Calculated properties

dissociative ionization of gaseous In(SH)3 to In(SH)2⁺ + SH + 2e⁻ by electron impact / CCSD(T)//ωB97X-D3(BJ) (remark: not checked against measurements) / thermochemical threshold energy at 0 K: 10.25 eV
gas-phase dissociative electron attachment e⁻ + ZnCl(dmae) → Zn(dmae)⁻ (rearranged) + Cl, dmae: 2-dimethylaminoethoxo / r2SCAN-D4//ωB97X-D3(BJ) (remark: not checked against measurements) / thermochemical threshold energy at 0 K: 3.51 eV
gas-phase dissociative ionization e⁻ + i-C3F7 → C3F6 + F⁺ + 2 e⁻, parent molecule: heptafluoroisopropyl radical / PBE0-D3(BJ)//ωB97X-D3(BJ) (remark: not checked against measurements) / thermochemical threshold energy at 0 K: 20.31 eV
dissociation of an isolated NiCl2 molecule into NiCl and Cl⁻ upon capture of a free electron / r2SCAN-D4//ωB97X-D3(BJ) (remark: not checked against measurements) / thermochemical threshold energy at 0 K: 0.71 eV
gas-phase dissociative ionization e⁻ + SiF2(OSiMe3) → SiF2⁺ + OSiMe3 + 2 e⁻ / B2GP-PLYP-D3(BJ)//ωB97X-D3(BJ) (remark: not checked against measurements) / thermochemical threshold energy at 0 K: 14.47 eV
dissociation of an isolated CrOCl4 molecule into CrCl4 and O⁻ upon capture of a free electron / ωB97M-V//ωB97X-D3(BJ) (remark: not checked against measurements; spin-contaminated) / thermochemical threshold energy at 0 K: 0.36 eV
gas-phase dissociative electron attachment e⁻ + iPrNH2 → iPr⁻ + NH2, parent molecule: isopropylamine / r2SCAN-D4//ωB97X-D3(BJ) (remark: not checked against measurements) / thermochemical threshold energy at 0 K: 3.64 eV
formation of the CF3⁺ fragment ion via e⁻ + P(CF3) → P + CF3⁺ + 2e⁻ in the gas phase / r2SCAN-D4//ωB97X-D3(BJ) (remark: not checked against measurements) / thermochemical threshold energy at 0 K: 11.68 eV
dissociation of an isolated SbF2Cl molecule into SbF2 and Cl⁻ upon capture of a free electron / B2GP-PLYP-D3(BJ)//ωB97X-D3(BJ) (remark: not checked against measurements) / thermochemical threshold energy at 0 K: 0.06 eV
gas-phase dissociative electron attachment e⁻ + BCl3(OMe2) → BCl3⁻ + Me2O / ωB97M-V//ωB97X-D3(BJ) (remark: not checked against measurements) / thermochemical threshold energy at 0 K: 0.14 eV
dissociation of an isolated InH2(NH3) molecule into InH(NH3) and H⁻ upon capture of a free electron / r2SCAN-D4//ωB97X-D3(BJ) (remark: not checked against measurements) / thermochemical threshold energy at 0 K: 1.09 eV
gas-phase ion-pair formation e⁻ + SiMe(CF3) → SiMe⁺ + CF3⁻ + e⁻ / PBE0-D3(BJ)//ωB97X-D3(BJ) (remark: not checked against measurements) / thermochemical threshold energy at 0 K: 8.54 eV
gas-phase dissociative electron attachment e⁻ + tfac → CH3C(O)CHCCF3⁻ + O, parent molecule: the neutral radical of the trifluoroacetylacetonato ligand / r2SCAN-D4//ωB97X-D3(BJ) (remark: not checked against measurements) / thermochemical threshold energy at 0 K: 3.04 eV
gas-phase dissociative ionization e⁻ + InMe(OSiH3) → In(OSiH3) + CH3⁺ + 2 e⁻ / B2GP-PLYP-D3(BJ)//ωB97X-D3(BJ) (remark: not checked against measurements) / thermochemical threshold energy at 0 K: 10.22 eV
gas-phase dissociative electron attachment e⁻ + MoCpF2 → MoCpF⁻ + F / ωB97M-V//ωB97X-D3(BJ) (remark: not checked against measurements; a ground state's spin is unsure) / thermochemical threshold energy at 0 K: 4.28 eV
dissociation of an isolated SiHCl molecule into SiCl and H⁻ upon capture of a free electron / r2SCAN-D4//ωB97X-D3(BJ) (remark: not checked against measurements) / thermochemical threshold energy at 0 K: 2.28 eV
dissociative electron attachment to gas-phase Te(NH2)2 forming NH2⁻ and Te(NH2) / r2SCAN-D4//ωB97X-D3(BJ) (remark: not checked against measurements) / thermochemical threshold energy at 0 K: 1.60 eV
gas-phase electron–GeHI2 collision process yielding the GeHI⁺ fragment ion, a neutral I atom and 2 free electrons / r2SCAN-D4//ωB97X-D3(BJ) (remark: not checked against measurements) / thermochemical threshold energy at 0 K: 10.43 eV
gas-phase dissociative electron attachment e⁻ + TaCl5(NHMe2) → TaCl4(NHMe2)⁻ + Cl / B2GP-PLYP-D3(BJ)//ωB97X-D3(BJ) (remark: not checked against measurements) / thermochemical threshold energy at 0 K: 2.40 eV
e + LiH → Li+ + H- + e (ion-pair production, gas phase) / PBE0-D3(BJ)//ωB97X-D3(BJ) (remark: not checked against measurements) / thermochemical threshold energy at 0 K: 7.15 eV
the gas-phase dissociative electron attachment e⁻ + GeCl2(NMe2) → GeCl(NMe2) + Cl⁻ / B2GP-PLYP-D3(BJ)//ωB97X-D3(BJ) (remark: not checked against measurements) / thermochemical threshold energy at 0 K: -1.57 eV
appearance of Cl⁺ from gaseous CF2Cl under electron impact (co-products: CF2 + 2 e⁻) / ωB97M-V//ωB97X-D3(BJ) (remark: not checked against measurements) / thermochemical threshold energy at 0 K: 15.00 eV
the gas-phase dissociative ionization e⁻ + SiH2F → SiHF⁺ + H + 2 e⁻ / CCSD(T)//ωB97X-D3(BJ) (remark: not checked against measurements) / thermochemical threshold energy at 0 K: 11.94 eV
electron-attachment-induced AsH3 loss from gas-phase SnH2(AsH3) giving SnH2⁻ / PBE0-D3(BJ)//ωB97X-D3(BJ) (remark: not checked against measurements) / thermochemical threshold energy at 0 K: -0.64 eV